[rev-vdW-DF2//r²SCAN+rVV10] HCl/Ge(100) at a coverage of 0.8 HCl per nm², starting from the clean p(2×2) buckled-dimer surface, periodic surface cell, 1.28 nm² in area (remark: r2SCAN+rVV10 missed its lab check on level shifts): vacuum potential energy step change from the unmodified surface, relative to the deep-slab potential = 0.31 eV
[HSE06//r²SCAN+rVV10] hydroxylated anatase TiO₂ (001) (4.7 terminal OH nm⁻²) loaded with 6.2 HF nm⁻², periodic surface cell, 1.28 nm² in area (remark: a rebuilt layer, which a real surface needn't reach): vacuum potential energy step change from the unmodified surface, relative to the deep-slab potential = -0.52 eV
[rev-vdW-DF2//r²SCAN+rVV10] a rearranged form of amorphous Al2O3 with F, after adsorbing 5.4 HF per nm², 1.11 nm² cell (remark: a rebuilt layer, which a real surface needn't reach; one patch of a glass that a learned potential made): vacuum potential energy step change from the unmodified surface, relative to the deep-slab potential = -0.82 eV
[RPBE//r²SCAN+rVV10] restructured bare (010) surface of β-Ga₂O₃ following adsorption of 15.3 molecules of HF per square nanometer, periodic surface cell, 1.37 nm² in area (remark: a rebuilt layer, which a real surface needn't reach): vacuum potential energy step change from the unmodified surface, relative to the deep-slab potential = -0.39 eV
[rev-vdW-DF2//r²SCAN+rVV10] β-Si₃N₄(101̄0) with 4.5 × 10¹⁴ Cl atoms/cm² adsorbed on the previously clean surface, periodic surface cell, 1.32 nm² in area (remark: a rebuilt layer, which a real surface needn't reach): vacuum potential energy step change from the unmodified surface, relative to the deep-slab potential = 0.16 eV
[r²SCAN+rVV10] F-capped α-cristobalite SiO₂ (101) facet (4.9 F per nm²) further modified by swapping out single O atoms for 2 F each at a density of 0.6 swaps per nm², periodic surface cell, 1.63 nm² in area: vacuum potential energy step change from the unmodified surface, relative to the deep-slab potential = 0.04 eV
[r²SCAN+rVV10] initially bare bixbyite In2O3(111), after replacing 5.1 O per nm² by 2 Cl each, 1.78 nm² cell (remark: a rebuilt layer, which a real surface needn't reach): vacuum potential energy step change from the unmodified surface, relative to the deep-slab potential = 1.72 eV
[r²SCAN+rVV10] AlN(0001) having three Al–NH₂ and one Al–NH₃ per four top-layer Al atoms, with 6.0 Al–NH₂ per nm² then converted to Al–Br, periodic surface cell, 1.00 nm² in area (remark: a rebuilt layer, which a real surface needn't reach; the polar slab has an unscreened field): vacuum potential energy step change from the unmodified surface, relative to the deep-slab potential = 1.60 eV
[HSE06//r²SCAN+rVV10] surface of amorphous InGaZnO₄, initially clean, with HF adsorbed at an areal density of 1.7 nm⁻², periodic surface cell, 1.16 nm² in area (remark: a rebuilt layer, which a real surface needn't reach; one patch of a glass that a learned potential made): vacuum potential energy step change from the unmodified surface, relative to the deep-slab potential = -0.54 eV
[r²SCAN+rVV10] initially bare amorphous HfO₂ slab with 7.5 O/nm² removed and 2 F added in place of each, periodic surface cell, 1.20 nm² in area (remark: a rebuilt layer, which a real surface needn't reach; one patch of a glass that a learned potential made; the slab may be too thin): vacuum potential energy step change from the unmodified surface, relative to the deep-slab potential = 1.62 eV
[r²SCAN+rVV10] reconstructed fluorinated wurtzite ZnO(101̄0) surface bearing F, after adsorption of 0.7 HF molecules per nm², periodic surface cell, 1.34 nm² in area (remark: a rebuilt layer, which a real surface needn't reach): vacuum potential energy step change from the unmodified surface, relative to the deep-slab potential = -0.34 eV
[HSE06//r²SCAN+rVV10] initially bare MgO(100), after adsorbing 2.8 HF per nm², 1.41 nm² cell (remark: a rebuilt layer, which a real surface needn't reach): vacuum potential energy step change from the unmodified surface, relative to the deep-slab potential = 0.69 eV
[RPBE//r²SCAN+rVV10] m-ZrO₂(1̄11), initially bare, θ(HBr) = 3.0 nm⁻², periodic surface cell, 1.33 nm² in area (remark: a rebuilt layer, which a real surface needn't reach): vacuum potential energy step change from the unmodified surface, relative to the deep-slab potential = 0.55 eV
[rev-vdW-DF2//r²SCAN+rVV10] Si(100)(2×1)-H (one H atop each dimer atom) with 1.7 I per nm² substituted for H, periodic surface cell, 1.18 nm² in area (remark: r2SCAN+rVV10 missed its lab check on level shifts): vacuum potential energy step change from the unmodified surface, relative to the deep-slab potential = 0.32 eV
[r²SCAN+rVV10] initially bare Si0.5Ge0.5(100), with buckled dimers (p(2×2)), after adsorbing 0.8 HF per nm², periodic surface cell, 1.23 nm² in area (remark: one random arrangement of the alloy; this method missed its lab check on level shifts): vacuum potential energy step change from the unmodified surface, relative to the deep-slab potential = 0.10 eV
[RPBE//r²SCAN+rVV10] single layer of MoS₂ in which 8.6 sulfur atoms per nm² have each been exchanged for 2 O, periodic surface cell, 1.40 nm² in area (remark: a rebuilt layer, which a real surface needn't reach): vacuum potential energy step change from the unmodified surface, relative to the deep-slab potential = 1.52 eV